Crystal & Symmetry & Case & Theory & Cell volume per atom [Å³/atom] \\
\hline
BiGaPAs & No. 156 & - & PET-OMat-S (machine-learned potential) & 28.6 \\
PbTiO$_2$S & No. 99 & at p = 10 GPa & PW91 & 15.3 \\